DFT results

FeSi-type manganese monosilicide(001) surface, film thickness 4.5 Å | PBEsol | total magnetic moment per atom: 1.11 μB/atom